Simulation summary

Crystal, Symmetry, Functional, Remark, Fe₃Zn–Fe₃Cd mixing energy (P4/mmm endmembers as reference) [meV per atom]
Fe₉ZnCd₂, Cmmm, rev-vdW-DF2, doubtful: it includes the strain energy of another functional's geometry, 67.47